Q: What does LAK on r²SCAN geometries give for an O atom (bonded to 1 In, 1 Ga and 2 Zn; to 1 In, 1 Ga and 1 Zn without the defect; 3.73 Å from the defect) at an O vacancy holding two H (charge 0; as two H on metals; the missing O was bonded to 2 In, 1 Ga and 1 Zn; nearest metals Ga at 1.7 Å, Zn at 2.0 Å, In at 2.2 Å, In at 2.6 Å and Zn at 3.3 Å) in amorphous InGaZnO4 generated with a cooling rate of 3 K/ps (remark: such values missed their lab check; a learned potential made the glass)?
A: The nuclear quadrupole coupling constant C_Q of ¹⁷O is -2.24 MHz.